DFT results

Within BLYP, a neutral Sb vacancy (V_{Sb}) in a sheet of GeBiSbTe4 (28-atom cell, from the pure elements) (remark: doubtful: it includes the strain energy of another functional's geometry) is found to have a formation energy of 0.7 eV. Na3OBr (trisodium oxybromide) (Pm-3m) was studied in DFT-PBEsol, where its volume equals 19 Å³ per atom.